crystal & space group & theory & remark & enthalpy of formation [eV per atom] \\
\hline
La3O2S & P-3m1 & DFT-r2SCAN & - & -2.80 \\
F6OsRb & R-3m & r2SCAN+D3(BJ) & - & -2.42 \\
CuRu2W & Pmmm & optB88-vdW & - & 0.10 \\
Bi4SeTe5 & R-3m & rVV10 & - & -0.26 \\
AsAuC2Ti4 & P-6m2 & MACE-MPA-0 (machine-learned potential) & - & -0.80 \\
Br5ClRb2Zr & I4mm & DFT (LDA) & - & -1.97 \\
CuSbSiTe4 & I-4 & DFT (LDA) & doubtful: it includes the strain energy of another functional's geometry & 0.11 \\
Mg3Nb2O8 & R-3m & RPA@r2SCAN & - & -2.87 \\